Computed values

Heusler Co2GaMn (Fm-3m), dilute Sr impurity by r2SCAN (remark: it replaces Mn) → heat of solution at saturation 5.71 eV, change of volume 15.9 Å³ per solute atom, solute moment -0.1 μB